First-principles data

According to r2SCAN on HSE06 geometries, molybdenum substituting for zinc in wurtzite zinc oxide (charge +3, spin 1/2, about Cs symmetry, nucleus: Zn with 4 O at 1.95 to 2.09 Å, 3.46 Å from the atom with the most spin, mean of 2 alike) (remark: the isotropic part lacks core polarization) has an isotropic ⁶⁷Zn hyperfine coupling a of 12.0 MHz and an axial ⁶⁷Zn hyperfine coupling b (A∥ = a + 2b) of 0.68 MHz.
According to r2SCAN, a metal with a share of the trapped electrons at interstitial H (charge -1; with two electrons trapped on metals) in amorphous mixed oxide of indium, gallium and zinc in the atomic proportions 3:2:1 (remark: such values missed their lab check, which had only other elements; a learned potential made the glass; most sites may ionize in a larger cell; some sites include a lasting rearrangement of the glass; most sites are probably less stable than at charge +1) has a size of the quadrupole coupling C_Q of ¹¹⁵In (mean over 45 sites where that is In) of 251 MHz, a size of the quadrupole coupling C_Q of ¹¹⁵In (lowest of 45 sites where that is In) of 95 MHz, a size of the quadrupole coupling C_Q of ¹¹⁵In (highest of 45 sites where that is In) of 455 MHz, a scatter (1σ) of the size of the quadrupole coupling C_Q of ¹¹⁵In (over 45 sites where that is In) of 84 MHz, a size of the quadrupole coupling C_Q of ¹¹⁵In (mean over the 10 sites where it's bonded to 3 O) of 284 MHz and a size of the quadrupole coupling C_Q of ¹¹⁵In (mean over the 22 sites where it's bonded to 4 O) of 263 MHz.
According to optB88-vdW//rev-vdW-DF2, Ru(EtCp)2 adsorbed on Ru(0001) precovered with 3.8 CO per nm² (in-plane cell area 1.59 nm²) (remark: the same calculation in rev-vdW-DF2 missed its lab check on clean surfaces) has an adsorption energy (negative if bound) of -1.81 eV and a change in adsorption energy from the clean surface (positive if weaker) of -0.36 eV.
According to HISS, the vacancy–sulfur complex (Va_O–S_O) in m-hafnium oxide (3-fold Hf-coordinated O site (mean distance 2.08 Å) and 3-fold Hf-coordinated O site (mean distance 2.08 Å), total magnetic moment 1 μB for q = +3 and 0 μB for q = +2, metastable configuration for q = +2) (remark: it has rearranged away from the named sites; one charge is never the lowest (negative U); the host also self-traps holes; such values missed their lab check) has a vertical emission energy if radiative (hole capture at charge +2) of 0.46 eV and a vertical photoionization energy (hole release from charge +3) of 2.98 eV.